* bare Mo(110) vs. a-SiO2 (4.1 OH/nm²), initial uptake of bis(tert-butylimido)bis(dimethylamido)molybdenum with no inhibitor, precursor pressure at the surface 10 Pa: transition-state theory on rev-vdW-DF2//r2SCAN+rVV10 (no better than guessing on published processes) (remark: this method missed its lab check on sticking probabilities; first steps on ideal surfaces, not a film's selectivity; one patch of a glass that a learned potential made; the slab has a lower form; this approach missed its lab check on selectivity; uptake on Mo(110) may be too high; uptake on SiO2 may be too high) orders of magnitude by which uptake on Mo(110) is faster than on SiO2 at 150 °C 0.0, orders of magnitude by which uptake on Mo(110) is faster than on SiO2 at 250 °C 0.0, orders of magnitude by which uptake on Mo(110) is faster than on SiO2 at 350 °C 0.0